Compound	Symmetry	System	Theory	Remark	Result
Ta2O5	Pmm2	+0.8% uniaxial deformation along [010]	PBE	-	longest distance from O to its first shell of neighbours 2.158 Å; mean transverse strain -0.144 %
Hf2ZrNbO8	Pmm2	-2% biaxial strain in the (001) plane	PBE	-	longest distance from O to its first shell of neighbours 2.054 Å; strain normal to the (001) plane 1.087 %
α-TiO	C2/m	+1% biaxial strain in the (001) plane	r2SCAN	-	longest distance from O to its first shell of neighbours 2.141 Å; strain normal to the (001) plane -0.721 %
BaPbZr2O6	Pmm2	-	PBE	-	longest distance from O to its first shell of neighbours 2.239 Å
ordered Hf0.75Zr0.25O2	Amm2	-1% uniaxial deformation along [001]	PBE	-	longest distance from O to its first shell of neighbours 2.083 Å; mean transverse strain 0.099 %
P2TeO8	Pnnm	+1.5% biaxial strain in the (001) plane	PBE	-	longest distance from O to its first shell of neighbours 1.614 Å; strain normal to the (001) plane -0.584 %
ordered W0.5Mo0.5O3	Pmma	biaxially strained by +1% in the (100) plane	PBE	-	longest distance from O to its first shell of neighbours 1.930 Å; strain normal to the (100) plane -0.119 %
GeSiN2O	Cm	biaxially strained by -0.75% in the (001) plane	PBE	-	longest distance from O to its first shell of neighbours 1.774 Å; strain normal to the (001) plane 0.200 %
La2LuAlO6	C2/m	-2.4% uniaxial deformation along [010]	r2SCAN	-	longest distance from O to its first shell of neighbours 2.392 Å; mean transverse strain 0.685 %
Ba3ZrHf2O9	P4/mmm	+1% biaxial strain in the (001) plane	PBEsol	doubtful	longest distance from O to its first shell of neighbours 2.100 Å
TaNbO5	Pmn21	-	PBE	-	longest distance from O to its first shell of neighbours 2.250 Å
MgZn2O3	Cm	biaxially strained by -1% in the (010) plane	PBE	-	longest distance from O to its first shell of neighbours 2.015 Å; strain normal to the (010) plane 1.037 %